{"formula": "Al₂SeSH₂", "sg": "P1, no. 1", "xc": "DFT-r2SCAN", "remark": "doubtful", "mean electron mass [electron masses]": 0.74}